Simulation summary

Measurements on GaS (hexagonal, P63/mmc) find a density of 3.75 g/cm³. Within r2SCAN+rVV10, GaS (gallium sulfide) (C2/m) is found to have a density of 3.88 g/cm3 and an atomisation energy per atom of 3.79 eV/atom. Within DFT-r2SCAN, Rb3Ta3V2O14 (P31m) is found to have a density of 6.01 g/cm3, a decomposition energy (negative if stable) of -3 meV per atom and an atomisation energy per atom of 6.23 eV/atom. Within DFT-r2SCAN, PdAu2O4 (palladium gold oxide) (P4/m) is found to have a density of 8.61 g/cm3 and an atomisation energy per atom of 3.48 eV/atom. Within r2SCAN+rVV10, Cs2 P2 Si1 (Ibam) is found to have a density of 3.65 g/cm3, a decomposition energy (negative if stable) of -110 meV per atom and an atomisation energy per atom of 3.34 eV/atom.